Calculated properties

| Formula | Symmetry | Functional | Remark | Energy of formation [eV/atom] |
|---|---|---|---|---|
| BaRa3F8 | Pm-3m | PET-MAD-S 1.6 (machine-learned potential) | - | -4.12 |
| ScAgTe2 | R3m | DFT-r2SCAN | - | -0.94 |
| Ca3ZnO4 | Cmmm | DFT-PBEsol | - | -2.57 |
| CdZn4O5 | I-4m2 | MACE-MPA-0 (machine-learned potential) | - | -1.47 |
| SrCu2P4 | I4/mmm | DFT-HSE06 | doubtful: it includes the strain energy of another functional's geometry | -0.41 |
| LiCuSc2Se4 | I-42m | OFR2 | - | -1.26 |
| Sc3Pd2Al3Si | P-62m | TM | - | -0.71 |
| TiAuAl | P6_3/mmc | DFT-r2SCAN | - | -0.55 |